First-principles data

With DD-PBE0 on r2SCAN geometries, we obtain for an added Ni atom in a-TiSi2O6 (energetically preferred site of each cell, arithmetic mean over cells) (remark: not checked against measurements; a learned potential made the glass) a (2+/+) charge transition level above the VBM of 4.25 eV.
With DD-r2SCAN, we obtain for a B_Si-Al_Si pair in 4H-silicon carbide (ground-state structure at each charge state q) (remark: not checked against measurements) a (0/−) charge transition level above the VBM of 0.50 eV, a d(ET − EV)/dp, 0/-1 level of 3 meV/GPa and a pressure coefficient of EC − ε(0/-1) of 0 meV/GPa.
Calculations on Ag on Si's site in alpha-quartz SiO2 (space group P3221) (net spin 0 μB at charge -1 and 1 μB at charge -2) with HSE yield a (−/2−) charge transition level above the VBM of 4.57 eV and a (−/2−) charge transition level below the CBM of 3.26 eV.
Measurements on Ge (Fd-3m) find a defect level above the valence band of 0.09 eV (for Hg, acceptor, lower level). Calculations on Hg_Ge in germanium-I (ground-state structure at each charge state q) with r²SCAN (remark: the spin is unsure) yield a (0/−) charge transition level above the VBM of 0.04 eV, a d(ET − EV)/dp, 0/-1 level of 2 meV/GPa and a pressure coefficient of EC − ε(0/-1) of 45 meV/GPa.
With HISS, we obtain for La_Hf in tetragonal hafnium silicate (space group No. 141) (net magnetization 1 μB (q = 0), 0 μB (q = -1)) (remark: this method missed its lab check) a (0/−) charge transition level above the VBM of 0.96 eV and a (0/−) charge transition level below the CBM of 7.25 eV.
With r²SCAN, we obtain for a Ti_Hf-Si_Hf pair in baddeleyite-type hafnium oxide (ground-state structure at each charge state q) (remark: its two charges lie on unlike sites or axes; not checked against measurements) a (0/−) charge transition level above the VBM of 3.26 eV, a d(ET − EV)/dp, 0/-1 level of 24 meV/GPa and a pressure coefficient of EC − ε(0/-1) of -19 meV/GPa.
Calculations on Pt on Ba's site in rhombohedral BaTiO3 (space group R3m) with HSE (remark: spin-orbit coupling matters here, and is left out; less sure for a partly filled d or f shell; a charge may not be stable; an unsure finite-size correction; the carriers may be the host's own; the host's gap is unsure) yield a (6+/5+) charge transition level above the VBM of 0.25 eV and a (6+/5+) charge transition level below the CBM of 3.91 eV.
With DD-RSH-CAM, we obtain for Se on O's site in MgAl2O4 spinel (space group Fd-3m) (remark: the host's gap may be too wide) a (4+/2+) charge transition level above the VBM of 2.58 eV and a (4+/2+) charge transition level below the CBM of 6.65 eV.
Calculations on a V_In-Mo_In pair in bixbyite indium oxide (space group No. 206) (In sites with 6 O ligands, mean bond length 2.19 Å, and 6 O ligands, mean bond length 2.19 Å, net spin moment 1 μB when the charge is +3 and 0 μB when it is +2) with DD-r2SCAN (remark: one charge is never the lowest (negative U)) yield a (3+/2+) charge transition level above the VBM of 1.88 eV and a (3+/2+) charge transition level below the CBM of 1.64 eV.
With DD-r2SCAN, we obtain for a Ca_Al-Ca_Al pair in alpha-alumina (ground-state structure at each charge state q) (remark: the pair may not be bound; not checked against measurements) a (−/2−) charge transition level above the VBM of 2.85 eV, a d(ET − EV)/dp, -1/-2 level of 10 meV/GPa and a pressure coefficient of EC − ε(-1/-2) of 41 meV/GPa.
With HSE, we obtain for B_Te in rhombohedral Bi3SbTe6 (space group No. 166) (ordered compound, not a random alloy, Wyckoff site 3a, 6 × Bi at d_avg = 3.26 Å) (remark: spin-orbit coupling matters here, and is left out; this method missed its lab check) a (+/3−) charge transition level above the VBM of 0.41 eV and a (+/3−) charge transition level below the CBM of 0.31 eV.
With HSE, we obtain for Li_C in diamond (carbon) (net magnetization 1 μB (q = -2), 0 μB (q = -3)) (remark: an unsure charge correction) a (2−/3−) charge transition level above the VBM of 4.31 eV and a (2−/3−) charge transition level below the CBM of 0.99 eV.